Simulation summary

monoclinic Cr1 Cs1 P2 S7 (space group C2) by DFT-HSE06 => calculated least direct gap 3.16 eV
orthorhombic Ag1 Ge3 Sr2 (space group Fmmm) by DFT-r2SCAN (remark: metallic, and in good metals electrons carry most of the heat) => bulk over shear modulus 1.40, longitudinal sound speed 4.40 km/s, transverse sound speed 2.66 km/s, mean sound speed 2.94 km/s, Debye temperature 298 K, minimum lattice thermal conductivity 0.63 W/(m K)